Crystal & Space group & Functional & Remark & ΔE_mix vs. I-42d CdSiAs2 and I-42d CdSiN2 [meV per atom] \\
\hline
CdSiAsN & I2_12_12_1 & r²SCAN & doubtful: the cell and its end members may not have kept one structure & 187.2 \\
Cd2Si2AsN3 & C2 & HISS & doubtful: it includes the strain energy of another functional's geometry & 151.8 \\